Computed values

[DFT (PBE)] Cs2Te3 (space group Fmmm, No. 69): density = 4.05 g/cm³, energy relative to competing phases = 62 meV/atom, cohesive energy = 2.44 eV atom⁻¹
[r2SCAN+U] NiCr2O6 (space group P42/mnm): density = 5.10 g/cm³, energy relative to competing phases = 145 meV/atom, DOS at the Fermi level = 0.32 per eV per atom
[DFT (r2SCAN)] Cu2Be3Se4 (space group P-4m2, No. 115): density = 5.16 g/cm³, energy relative to competing phases = 107 meV/atom, cohesive energy = 3.83 eV atom⁻¹
[r2SCAN+U] orthorhombic ferric molybdate: density = 3.49 g/cm³, energy relative to competing phases = -12 meV/atom